Simulation summary

Na$_2$AuCoO$_4$ (Amm2) was studied in PBEsol (remark: not the ground state), where its softest optical mode frequency at q = 0 (negative if unstable) equals 103.2 cm^-1.
Within PBEsol, $\mathrm{Li_{Al}}$ in gamma′-trinickel aluminide (Pm$\bar{3}$m) (1 out of 8) is found to have a lattice parameter a of 3.514 Å, a ⟨d$_{NN}$⟩ (dopant site, 12-fold coordination) of 2.483 Å and a ΔV/V (per-atom volumes) of -0.440 %.